{"formula": "In5GaP2Sb4", "sg": "Cm", "xc": "PET-MAD-S 1.6+D3(BJ) (machine-learned potential)", "Voigt–Reuss–Hill shear modulus [GPa]": 24.00, "polycrystalline Young's modulus (Hill) [GPa]": 62.25, "νH": 0.297, "empirically predicted hardness HV [GPa]": 3.624, "polycrystalline P-wave velocity [km/s]": 3.896, "shear sound speed (polycrystalline) [km/s]": 2.095}
{"formula": "Y2MgP2Br2", "sg": "R3m", "xc": "DFT-r2SCAN", "remark": "doubtful", "directionally averaged hole effective mass (harmonic mean) [m0]": 1.707}
{"formula": "wurtzite AlN", "case": "at 3 GPa", "xc": "DFT-PBEsol", "calculated lowest direct bandgap [eV]": 4.074, "experimental value": "AlN (wurtzite, P63mc) at ambient pressure: band gap = 6.2 eV (300 K, direct)"}
{"formula": "Sr2HgB2O6", "sg": "R-3m", "case": "-2% biaxial strain in the (0001) plane", "xc": "DFT-PBEsol", "remark": "doubtful", "directionally averaged hole effective mass (harmonic mean) [m0]": 1.189}
{"formula": "Pb3MgSnS5", "sg": "I4mm", "case": "+3% biaxial strain in the (100) plane, other dimensions held", "xc": "DFT-PBEsol", "CBM effective mass [m0]": 0.27}
{"formula": "Au3In2Sn", "sg": "C2/m", "xc": "DFT-r2SCAN", "remark": "doubtful: it includes the strain energy of another functional's geometry", "E_f [eV atom⁻¹]": -0.09}
{"formula": "BaSrHf2O6", "sg": "P4/mmm", "xc": "DFT-PBEsol", "CBM effective mass [m0]": 0.46}
{"formula": "Rb2CaH4", "sg": "I4/mmm", "case": "-3% biaxial strain in the (110) plane", "xc": "WC", "CBM effective mass [m0]": 0.71}
{"formula": "In2GaAlS6", "sg": "P-6m2", "case": "at 3 GPa", "xc": "DFT-PBE", "atomic volume [Å³/atom]": 20.7}
{"formula": "ordered Hf0.25Zr0.75O2", "sg": "Amm2", "case": "+2.25% uniaxial strain along [010]", "xc": "DFT-PBE", "atomic volume [Å³/atom]": 11.6}
{"formula": "HfTi3Si2Ge2", "sg": "Pm", "case": "-1% uniaxial strain along [100]", "xc": "DFT (LDA)", "calculated band gap [eV]": 0.00}
{"formula": "Ta2VC3", "sg": "Immm", "xc": "DFT (LDA)", "lattice parameter along the a axis [Å]": 3.058, "lattice parameter b [Å]": 4.332, "c-axis length [Å]": 9.149, "mass per unit volume [g/cc]": 12.30, "average nearest-neighbor distance [Å]": 2.139, "minimum first-shell distance around Ta [Å]": 2.151}